Simulation summary

SrCaFeGeO6 (P4/nmm) / TM / net magnetic moment: 0.4 μB/atom
SrCaS2O8 (R-3) / r²SCAN / mean electron effective mass: 0.49 m_e
Pb2SnCdTe4 (R3m), R3m order with 30% unlike pairs / MS2 (remark: doubtful: it includes the strain energy of another functional's geometry) / energy relative to the R-3m order: 2.238 meV/atom
PbSnS2 (Amm2), +0.5% biaxial strain in the (001) plane / rVV10 / calculated band gap: 0.8 eV; vs experiment: unstrained PbSnS2 (Pnma): optical gap = 1.05 eV
Sc2PSe (Pmmn) / vdW-DF3-opt1 / density of states within about 0.2 eV of the Fermi level: 0.350 states/eV per atom
IrCo2AgAl4 (C2/m), R-3m order / HSE06 / calculated band gap: 0.0 eV
VW3Se7Te (P3m1) / SCAN (remark: doubtful: it includes the strain energy of another functional's geometry) / formation energy: -0.5 eV/atom
CoAg3 (Pm-3m) / r²SCAN / density of states within about 0.2 eV of the Fermi level: 0.308 states/eV per atom / largest spin moment on one atom: 2.027 μB